Computed values

[PBEsol] InAl2C (#194): bulk modulus B = 106 GPa
[r²SCAN] InGa3P2Sb2 (#5): bulk modulus B = 64 GPa